Computed values

rutile GeO2 in P42/mnm, Tc_Ge, charge +2, spin 1/2, about D2h symmetry, nucleus: Ge with 6 O at 1.85 to 1.99 Å, 3.5 Å from the atom with the most spin, mean of 4 alike
functional: DD-PBE0 on HSE06 geometries
remark: the sign means little, as η is near 1
quadrupole coupling eQVzz/h of ⁷³Ge: -21.6 MHz